Computed values

Sr3BiAlO6 (P21/c), at 600 K / DFT-r2SCAN / frequency below which heat is carried in 100 nm grains (50%) 65 cm-1 / frequency below which heat is carried in 100 nm grains (90%) 494 cm-1
K2Na4Be2O5 (P42/mnm), at 600 K / DFT-r2SCAN / frequency below which heat is carried in 100 nm grains (50%) 65 cm-1 / frequency below which heat is carried in 100 nm grains (90%) 202 cm-1
lead dioxide (PbO2) (I4_1/amd, No. 141), at 300 K / DFT-r2SCAN / frequency below which heat is carried in 100 nm grains (50%) 72 cm-1 / frequency below which heat is carried in 100 nm grains (90%) 390 cm-1
Ca3In2P4 (Pnnm, No. 58), at 600 K / DFT-r2SCAN / frequency below which heat is carried in 100 nm grains (50%) 51 cm-1 / frequency below which heat is carried in 100 nm grains (90%) 218 cm-1
GeIrS (P21/c), at 300 K / DFT-r2SCAN / frequency below which heat is carried in 100 nm grains (50%) 86 cm-1 / frequency below which heat is carried in 100 nm grains (90%) 134 cm-1
Y3O4Cl (Cmcm, No. 63), at 300 K / DFT-r2SCAN / frequency below which heat is carried in 100 nm grains (50%) 127 cm-1 / frequency below which heat is carried in 100 nm grains (90%) 377 cm-1
ZnNiF4 (P-1, No. 2), at 300 K / r2SCAN+U / frequency below which heat is carried in 100 nm grains (50%) 67 cm-1 / frequency below which heat is carried in 100 nm grains (90%) 237 cm-1
Ga2GeO4 (Ama2), at 300 K / DFT-r2SCAN / frequency below which heat is carried in 100 nm grains (50%) 56 cm-1 / frequency below which heat is carried in 100 nm grains (90%) 165 cm-1
ZrV2Se4 (Cm), at 300 K / DFT-r2SCAN / frequency below which heat is carried in 100 nm grains (50%) 66 cm-1 / frequency below which heat is carried in 100 nm grains (90%) 141 cm-1
YZnPO (R-3m, No. 166), at 600 K / DFT-r2SCAN / frequency below which heat is carried in 100 nm grains (50%) 81 cm-1 / frequency below which heat is carried in 100 nm grains (90%) 156 cm-1
FeCrO3 (R-3, No. 148), at 600 K / r2SCAN+U / frequency below which heat is carried in 100 nm grains (50%) 121 cm-1 / frequency below which heat is carried in 100 nm grains (90%) 277 cm-1
Sr3MgPdO6 (R-3c, No. 167), at 300 K / DFT-r2SCAN / frequency below which heat is carried in 100 nm grains (50%) 88 cm-1 / frequency below which heat is carried in 100 nm grains (90%) 219 cm-1
CoSn(BO3)2 (R-3, No. 148), at 600 K / r2SCAN+U / frequency below which heat is carried in 100 nm grains (50%) 109 cm-1 / frequency below which heat is carried in 100 nm grains (90%) 278 cm-1
KGa3 (I-4m2, No. 119), at 600 K / DFT-r2SCAN / frequency below which heat is carried in 100 nm grains (50%) 37 cm-1 / frequency below which heat is carried in 100 nm grains (90%) 92 cm-1
La13Gd3O24 (C2, No. 5), at 300 K / DFT-r2SCAN / frequency below which heat is carried in 100 nm grains (50%) 56 cm-1 / frequency below which heat is carried in 100 nm grains (90%) 124 cm-1
Ga2TeSe2 (Cc, No. 9), at 300 K / r2SCAN+rVV10 / frequency below which heat is carried in 100 nm grains (50%) 38 cm-1 / frequency below which heat is carried in 100 nm grains (90%) 89 cm-1
VF4 (P21/c), at 300 K / r2SCAN+U+rVV10 / frequency below which heat is carried in 100 nm grains (50%) 92 cm-1 / frequency below which heat is carried in 100 nm grains (90%) 431 cm-1
iron dititanate (FeTi2O5) (C2/c, No. 15), at 600 K / r2SCAN+U / frequency below which heat is carried in 100 nm grains (50%) 95 cm-1 / frequency below which heat is carried in 100 nm grains (90%) 370 cm-1
SrCaAl4O8 (Imm2, No. 44), at 300 K / DFT-r2SCAN / frequency below which heat is carried in 100 nm grains (50%) 122 cm-1 / frequency below which heat is carried in 100 nm grains (90%) 542 cm-1
zinc germanium phosphide (ZnGeP2) (P-4m2, No. 115), at 600 K / DFT-r2SCAN / frequency below which heat is carried in 100 nm grains (50%) 86 cm-1 / frequency below which heat is carried in 100 nm grains (90%) 155 cm-1
BaPtRuO6 (P312), at 600 K / DFT-r2SCAN / frequency below which heat is carried in 100 nm grains (50%) 66 cm-1 / frequency below which heat is carried in 100 nm grains (90%) 196 cm-1
CaAs (P-62m, No. 189), at 300 K / r2SCAN+rVV10 / frequency below which heat is carried in 100 nm grains (50%) 77 cm-1 / frequency below which heat is carried in 100 nm grains (90%) 168 cm-1
SrI2 (Pnma), at 300 K / r2SCAN+rVV10 / frequency below which heat is carried in 100 nm grains (50%) 29 cm-1 / frequency below which heat is carried in 100 nm grains (90%) 76 cm-1
Ca4SnTe5 (I4/mmm, No. 139), at 300 K / r2SCAN+rVV10 / frequency below which heat is carried in 100 nm grains (50%) 64 cm-1 / frequency below which heat is carried in 100 nm grains (90%) 101 cm-1
β-NaFeO2-type lithium thiogallate, at 600 K / DFT-r2SCAN / frequency below which heat is carried in 100 nm grains (50%) 64 cm-1 / frequency below which heat is carried in 100 nm grains (90%) 131 cm-1
BeCN2 (I-4m2, No. 119), at 600 K / DFT-r2SCAN / frequency below which heat is carried in 100 nm grains (50%) 201 cm-1 / frequency below which heat is carried in 100 nm grains (90%) 371 cm-1
Co5PtS8 (F-43m), at 600 K / DFT-r2SCAN / frequency below which heat is carried in 100 nm grains (50%) 67 cm-1 / frequency below which heat is carried in 100 nm grains (90%) 219 cm-1
gallium telluride (GaTe) (R3m, No. 160), at 300 K / r2SCAN+rVV10 / frequency below which heat is carried in 100 nm grains (50%) 53 cm-1 / frequency below which heat is carried in 100 nm grains (90%) 83 cm-1
ZnMnAsO6 (P-31c, No. 163), at 600 K / r2SCAN+U / frequency below which heat is carried in 100 nm grains (50%) 90 cm-1 / frequency below which heat is carried in 100 nm grains (90%) 327 cm-1
CuZn2MnSe4 (I-42m), at 300 K / DFT-r2SCAN / frequency below which heat is carried in 100 nm grains (50%) 51 cm-1 / frequency below which heat is carried in 100 nm grains (90%) 107 cm-1
Ca4Mn2O7 (Cmce), at 300 K / r2SCAN+U / frequency below which heat is carried in 100 nm grains (50%) 78 cm-1 / frequency below which heat is carried in 100 nm grains (90%) 396 cm-1
Cs2CoSiO4 (Cmc2_1, No. 36), at 300 K / r2SCAN+U / frequency below which heat is carried in 100 nm grains (50%) 39 cm-1 / frequency below which heat is carried in 100 nm grains (90%) 223 cm-1